Simulation summary

HSE06 hybrid DFT predicts that bismuth bromide [No. 148] has a theoretical band gap of 3.52 eV.